DFT results

r2SCAN+rVV10 predicts that PtSr4AsO in No. 107 has a C11 of 102 GPa, a C12 of 22.2 GPa, a C13 of 34.3 GPa, a C33 of 90.6 GPa, a C44 of 23.4 GPa and a C66 of 27.5 GPa.